Simulation summary

formula & space group & case & functional & remark & result \\
\hline
C10H24Cu2N4O8 & P-1 & at 1 GPa & HSE06+D3(BJ) & not the ground state & net magnetic moment 0.04 μB/atom \\
Lu₂RuIr & Fm3̄m & in the unit cell of Sc₂RuIr & PBEsol & - & density of states within about 0.2 eV of the Fermi level 0.367 states/eV per atom; mean Fermi velocity 8.617 10⁵ m/s; shear modulus (Hill average) 100.1 GPa; Young's modulus (Hill average) 264.7 GPa; elastic constant C11 371.9 GPa; elastic constant C12 186.4 GPa \\
MnRh2Sb & I4/mmm & - & r2SCAN & - & net magnetic moment 1.12 μB/atom \\
Co₃Ni₅ & I4̄m2 & - & LDA & - & density of states within about 0.2 eV of the Fermi level 1.255 states/eV per atom; spin polarisation near the Fermi level -75.06 %; largest spin moment on one atom 1.619 μB \\